First-principles data

According to r2SCAN, an O vacancy near the interface of SiO2 on the (0001) and (000-1) faces of 4H-SiC (5.0 Å into a-SiO2 from interface 1, SiO2/4H-SiC(0001) (Si face)) (remark: one site in one model; one charge is only metastable; the same calculation in HSE06 missed its lab check) has an ε(+2/0) − E_VBM, 4H-SiC of -0.46 eV and an ε(+1/0) − E_VBM, 4H-SiC of -0.94 eV.